Calculated properties

Ti substituting for one Ru atom at a depth of 4.6 Å in Ru(10-10)
functional: r²SCAN+rVV10 on rescaled rev-vdW-DF2 geometries
remark: the same calculation in rev-vdW-DF2 missed its lab check on pure metals
substitution energy (Ti taken from solid Ti, Ru returned to solid Ru): -1.16 eV

chlorine replacing one host atom in the outermost plane of the molybdenum (100) surface, Cl displaced from the lattice site after relaxation
functional: rev-vdW-DF2
remark: this method missed its lab check on pure metals; run without spin, though it may be magnetic; metastable, as the impurity lies lower away from the site
substitution energy (Cl taken from gaseous HCl minus ½ H2, Mo returned to solid Mo): -1.16 eV
segregation energy (from the like site 4.6 Å deep, negative if this site is favored): -5.10 eV

O substituting for one Pd atom at a depth of 2.3 Å in Pd(111), O displaced from the lattice site after relaxation
functional: r²SCAN+rVV10 on rescaled rev-vdW-DF2 geometries
remark: the same calculation in rev-vdW-DF2 missed its lab check on pure metals
substitution energy (O taken from gaseous H2O minus H2, Pd returned to solid Pd): 3.13 eV
segregation energy (from the like site 4.5 Å deep, negative if this site is favored): -0.20 eV

Si-terminated (021) surface of C49-TiSi2 containing one F-on-Ti point defect at a depth of 1.3 Å, axes a < c < b, F relaxes off the site
functional: RPBE on rescaled rev-vdW-DF2 geometries
remark: the same calculation in rev-vdW-DF2 missed its lab check on pure metals; the real surface would probably be partly covered by its own adatoms; a host atom moved far off its site; metastable, as the impurity lies lower away from the site
substitution energy (F taken from gaseous HF minus ½ H2, Ti returned to solid Ti): 2.51 eV
segregation energy (from the like site 4.5 Å deep, negative if this site is favored): -1.81 eV

W_Si in NiSi2(111) (Si-terminated, top-plane site), W displaced from the lattice site after relaxation
functional: RPBE on rescaled rev-vdW-DF2 geometries
remark: the same calculation in rev-vdW-DF2 missed its lab check on pure metals
substitution energy (W taken from solid W, Si returned to solid Si): 0.89 eV
segregation energy (from the like site 4.6 Å deep, negative if this site is favored): -0.46 eV

Ir substituting for W in amorphous Ru46W28N26, averaged over the different sites
functional: RPBE on r²SCAN geometries
remark: not checked against measurements; a learned potential made the glass; only 2 sites gave a value
substitution energy (against bulk Ir and bulk W): 1.11 eV

Br in place of one W atom 4.4 Å below the W(110) surface
functional: rev-vdW-DF2
remark: this method missed its lab check on pure metals
substitution energy (Br taken from gaseous HBr minus ½ H2, W returned to solid W): 4.70 eV

Cu in place of one Rh atom 0.5 Å below the Si-terminated MnP-type RhSi(011) surface, axes b < a < c
functional: RPBE on rescaled rev-vdW-DF2 geometries
remark: the same calculation in rev-vdW-DF2 missed its lab check on pure metals
substitution energy (Cu taken from solid Cu, Rh returned to solid Rh): 1.27 eV
segregation energy (from the like site 3.3 Å deep, negative if this site is favored): -0.20 eV

I in place of one Co atom in the top plane of the Co/Si-terminated CoSi2(110) surface, I relaxes off the site
functional: BEEF-vdW on rescaled rev-vdW-DF2 geometries
remark: the same calculation in rev-vdW-DF2 missed its lab check on pure metals
substitution energy (I taken from gaseous HI minus ½ H2, Co returned to ferromagnetic solid Co): 0.03 eV
segregation energy (from the like site 3.8 Å deep, negative if this site is favored): -5.07 eV

Ta_Al defect 2.1 Å beneath the Al/Ni-terminated (110) surface of NiAl
functional: RPBE on rescaled rev-vdW-DF2 geometries
remark: the same calculation in rev-vdW-DF2 missed its lab check on pure metals
substitution energy (Ta taken from solid Ta, Al returned to solid Al): 0.96 eV
segregation energy (from the like site 4.2 Å deep, negative if this site is favored): -0.32 eV

substitutional Ge on one Si site 4.4 Å below the Si-terminated (112) surface of tetragonal WSi2
functional: RPBE on rescaled rev-vdW-DF2 geometries
remark: the same calculation in rev-vdW-DF2 missed its lab check on pure metals
substitution energy (Ge taken from solid Ge, Si returned to solid Si): 0.74 eV

As in place of one Ni atom 4.4 Å below the Ni-terminated δ-Ni2Si(100) surface, axes b < a < c
functional: RPBE on rescaled rev-vdW-DF2 geometries
remark: the same calculation in rev-vdW-DF2 missed its lab check on pure metals; the clean slab may be magnetic
substitution energy (As taken from gaseous AsH3 minus 3/2 H2, Ni returned to ferromagnetic solid Ni): 2.29 eV

P in place of one Al atom in the top plane of the Al(111) surface
functional: rev-vdW-DF2
remark: this method missed its lab check on pure metals
substitution energy (P taken from gaseous PH3 minus 3/2 H2, Al returned to solid Al): -0.26 eV
segregation energy (from the like site 4.7 Å deep, negative if this site is favored): -0.33 eV

Cu substituting for one Rh atom at a depth of 1.2 Å in Rh(110)
functional: BEEF-vdW on rescaled rev-vdW-DF2 geometries
remark: the same calculation in rev-vdW-DF2 missed its lab check on pure metals
substitution energy (Cu taken from solid Cu, Rh returned to solid Rh): 0.15 eV
segregation energy (from the like site 5.2 Å deep, negative if this site is favored): -0.09 eV

substitutional Cu on one Al site 2.3 Å below the Al-terminated θ-CuAl2(001) surface
functional: BEEF-vdW on rescaled rev-vdW-DF2 geometries
remark: the same calculation in rev-vdW-DF2 missed its lab check on pure metals
substitution energy (Cu taken from solid Cu, Al returned to solid Al): 0.21 eV
segregation energy (from the like site 4.7 Å deep, negative if this site is favored): -0.04 eV

Zn substituting for one Nb atom at a depth of 2.2 Å in Nb(110)
functional: BEEF-vdW on rescaled rev-vdW-DF2 geometries
remark: the same calculation in rev-vdW-DF2 missed its lab check on pure metals
substitution energy (Zn taken from solid Zn, Nb returned to solid Nb): 0.42 eV
segregation energy (from the like site 4.6 Å deep, negative if this site is favored): 0.35 eV

Al in place of one Cu atom in the top plane of the Cu(110) surface
functional: r²SCAN+rVV10 on rescaled rev-vdW-DF2 geometries
remark: the same calculation in rev-vdW-DF2 missed its lab check on pure metals
substitution energy (Al taken from solid Al, Cu returned to solid Cu): -0.81 eV
segregation energy (from the like site 3.7 Å deep, negative if this site is favored): -0.12 eV

N in place of one Al atom in the top plane of the Al-terminated γ-TiAl(110) surface, indices of the four-atom cell, N relaxes off the site
functional: RPBE on rescaled rev-vdW-DF2 geometries
remark: the same calculation in rev-vdW-DF2 missed its lab check on pure metals
substitution energy (N taken from gaseous NH3 minus 3/2 H2, Al returned to solid Al): 0.83 eV
segregation energy (from the like site 5.5 Å deep, negative if this site is favored): -0.36 eV

Ru in place of one N atom in the top plane of the TiN(100) surface, Ru displaced from the lattice site after relaxation
functional: rev-vdW-DF2
remark: this method missed its lab check on pure metals
substitution energy (Ru taken from solid Ru, N returned to gaseous NH3 minus 3/2 H2): 3.47 eV
segregation energy (from the like site 4.3 Å deep, negative if this site is favored): -4.13 eV

Al in place of one Ru atom 2.1 Å below the Al/Ru-terminated RuAl(110) surface
functional: RPBE on rescaled rev-vdW-DF2 geometries
remark: the same calculation in rev-vdW-DF2 missed its lab check on pure metals
substitution energy (Al taken from solid Al, Ru returned to solid Ru): -0.26 eV
segregation energy (from the like site 4.2 Å deep, negative if this site is favored): -0.53 eV

Rh on Ti's site in amorphous Ti42Si8N50, mean over sites
functional: r²SCAN
remark: not checked against measurements; a learned potential made the glass
substitution energy (against bulk Rh and bulk Ti): 2.55 eV

Ni/Si-terminated NiSi(111) with one Si atom 2.5 Å below the surface replaced by Zn, crystal axes b, a, c in order of increasing length
functional: rev-vdW-DF2
remark: this method missed its lab check on pure metals
substitution energy (Zn taken from solid Zn, Si returned to solid Si): 0.78 eV
segregation energy (from the like site 4.9 Å deep, negative if this site is favored): 0.12 eV

Co/Si-terminated CoSi(100) with one Si atom 0.6 Å below the surface replaced by Cl, Cl displaced from the lattice site after relaxation
functional: r²SCAN+rVV10 on rescaled rev-vdW-DF2 geometries
remark: the same calculation in rev-vdW-DF2 missed its lab check on pure metals; the slab may have a lower magnetic state; the clean slab may be magnetic
substitution energy (Cl taken from gaseous HCl minus ½ H2, Si returned to solid Si): 1.31 eV

I in place of one Ni atom in the top plane of the ferromagnetic Ni(111) surface, I displaced from the lattice site after relaxation
functional: RPBE on rescaled rev-vdW-DF2 geometries
remark: the same calculation in rev-vdW-DF2 missed its lab check on pure metals
substitution energy (I taken from gaseous HI minus ½ H2, Ni returned to ferromagnetic solid Ni): -0.64 eV
segregation energy (from the like site 4.0 Å deep, negative if this site is favored): -3.43 eV

Al/Rh-terminated RhAl(110) with one Rh atom 4.3 Å below the surface replaced by Cl
functional: r²SCAN+rVV10 on rescaled rev-vdW-DF2 geometries
remark: the same calculation in rev-vdW-DF2 missed its lab check on pure metals
substitution energy (Cl taken from gaseous HCl minus ½ H2, Rh returned to solid Rh): 5.97 eV

Si/Ti-terminated Ti5Si3(0001) with one Ti atom 0.2 Å below the surface replaced by B, B displaced from the lattice site after relaxation
functional: rev-vdW-DF2
remark: this method missed its lab check on pure metals
substitution energy (B taken from gaseous BH3 minus 3/2 H2, Ti returned to solid Ti): 0.30 eV
segregation energy (from the like site 5.1 Å deep, negative if this site is favored): -1.66 eV

Al/Sc-terminated Al3Sc(111) with one Sc atom 2.6 Å below the surface replaced by Ta
functional: r²SCAN+rVV10 on rescaled rev-vdW-DF2 geometries
remark: the same calculation in rev-vdW-DF2 missed its lab check on pure metals
substitution energy (Ta taken from solid Ta, Sc returned to solid Sc): 0.69 eV
segregation energy (from the like site 4.9 Å deep, negative if this site is favored): -0.18 eV

Be substituting for W in amorphous W2N, averaged over the different sites
functional: PBEsol on r²SCAN geometries
remark: not checked against measurements; a learned potential made the glass
substitution energy (against bulk Be and bulk W): 0.03 eV

Ga_Mo defect 5.0 Å beneath the Si-terminated surface of tetragonal MoSi2(112)
functional: rev-vdW-DF2
remark: this method missed its lab check on pure metals
substitution energy (Ga taken from gaseous GaH3 minus 3/2 H2, Mo returned to solid Mo): 2.15 eV

S in place of one Al atom 2.1 Å below the Al/Co-terminated CoAl(110) surface
functional: BEEF-vdW on rescaled rev-vdW-DF2 geometries
remark: the same calculation in rev-vdW-DF2 missed its lab check on pure metals
substitution energy (S taken from gaseous H2S minus H2, Al returned to solid Al): 1.87 eV
segregation energy (from the like site 4.1 Å deep, negative if this site is favored): -0.76 eV

Sn in place of one Ir atom 2.3 Å below the Al/Ir-terminated IrAl(110) surface
functional: rev-vdW-DF2
remark: this method missed its lab check on pure metals
substitution energy (Sn taken from solid α-Sn, Ir returned to solid Ir): 2.80 eV
segregation energy (from the like site 4.4 Å deep, negative if this site is favored): -1.18 eV

Ag in place of one Ir atom 2.2 Å below the Ir(111) surface
functional: rev-vdW-DF2
remark: this method missed its lab check on pure metals
substitution energy (Ag taken from solid Ag, Ir returned to solid Ir): 1.45 eV
segregation energy (from the like site 4.4 Å deep, negative if this site is favored): -0.08 eV